First-principles data

GeV2C2Sn [P3m1]
functional: r2SCAN
ΔEf: 0.58 eV atom⁻¹

CuGePSe [R3m]
functional: HSE12s
calculated VBM–CBM gap: 0.00 eV